Formula & Symmetry & System & Functional & Remark & Result \\
\hline
interstitially incorporated Sb in amorphous La2O3 & - & q = +3, cell-to-cell mean & r2SCAN & a learned potential made the glass; a saddle is unconfirmed & atoms-in-molecules charge of Sb at the migration TS 1.76 e; M_tot at the migration TS 0.0 μ_B; closest-atom distance from Sb in the transition-state configuration for migration 1.93 Å; saddle-point strain energy of the amorphous network during migration 10.05 eV \\
N5 Ta4 & I4/m & one added atom of antimony, having replaced one Ta by kick-out, that Ta pushed off its site & r2SCAN & - & QTAIM atomic charge q(Sb) 2.05 e; magnetic moment on the Sb atom 0 μ_B; trace of the relaxation volume tensor 13.4 Å³; shortest antimony-nitrogen distance 2.04 Å \\
α-cristobalite SiO2(101) surface with 4.9 single silanol groups per nm² & - & Sb atom (in C2H5OSb; bonded to O, and to O of the surface) of the adsorbed product of the step O-Sb(OEt)2* + H → O-Sb(OEt)* + EtOH (earlier: Sb(OEt)3 binds at O-H and loses OEt as EtOH), adsorbed at an areal density of 0.61/nm² & r²SCAN on r²SCAN+rVV10 geometries & the product may have lower forms; less sure, as electrons probably drifted into a level that the hole pulls down & final-state Bader charge of Sb, including the core-hole charge 1.76 e; on-site spin magnetic moment μs of Sb (XPS final state, with core hole) 0.42 μ_B; Bader electrons gained by the adsorbate upon core-hole creation (overestimates the charge transfer) 0.25 \\
gallium antimonide (GaSb) & - & gallium–antimony divacancy (VGa–VSb), charge 0, atom: Sb with 4 Ga at 2.62 to 2.69 Å, 4.4 Å from the defect & r2SCAN & - & net Bader charge on Sb in the ground state -0.33 e; change in Sb Bader charge relative to the perfect crystal -0.02 e \\
interstitially incorporated Sb in amorphous Ni50Zr50 & - & relaxed from the largest voids, site-averaged & r2SCAN & a learned potential made the glass & Bader partial charge of antimony at rest, not at the saddle point -0.91 e; Sb Bader volume at the local minimum 24.6 Å³; magnetic moment of Sb at its equilibrium site 0 μ_B; separation of the antimony atom from its closest neighbor in the relaxed state 2.50 Å \\
titanium trialuminide (TiAl3) & I4/mmm & Sb diffusing by the vacancy mechanism, occupying the Al lattice site, associated with a missing Al atom & r2SCAN & - & QB(Sb, TS) from Bader charge analysis -1.62 e; magnetic moment of Sb at the transition state 0 μ_B; relaxation volume ΔV_rel at the transition state 4.6 Å³; shortest Sb-Al interatomic distance at the saddle point 2.78 Å; shortest Sb-Ti interatomic distance at the saddle point 2.82 Å \\